hydroxylated monoclinic HfO2(-111), with 2.3 terminal OH and 2.3 bridging OH per nm², surface Hf atom (bonded to 6 O, and to O of the adsorbate; 1.9 Å below the adsorbate-free surface's top heavy atom; one of 2 alike) beside intact adsorbed tricarbonyl(2,3-dimethylbutadiene)ruthenium, coverage 0.76 per nm²; HSE06 ΔSCF on r2SCAN+rVV10 geometries (remark: its lab check passed, but had no case like this; its calibration, in a metal, may not carry over; less sure for a transition metal in a compound); Hf 4f7/2 core-level binding energy (CLBE, from the surface's pre-adsorption vacuum level, aligned to one measured peak): 21.49 eV
SiO2(101) (α-cristobalite, single SiOH: 4.9 nm⁻²), Hf atom (in C8H21HfN2O2; bonded to O and 2 N, and to 2 O of the surface) of the adsorbed product of the step O-Hf(NEtMe)3* + glycol → O-Hf(NEtMe)2(OCH2CH2OH)* + HNEtMe (earlier: Hf(NEtMe)4 binds at O-H and loses NEtMe as HNEtMe), adsorbed at a surface density of 0.61 × 10¹⁴ per cm²; r2SCAN ΔSCF on r2SCAN+rVV10 geometries (remark: its lab check passed, but had no case like this; its calibration, in a metal, may not carry over; the product may have lower forms; less sure for a transition metal in a compound); Hf 4f7/2 core-level binding energy (CLBE, from the surface's pre-adsorption vacuum level, aligned to one measured peak): 21.39 eV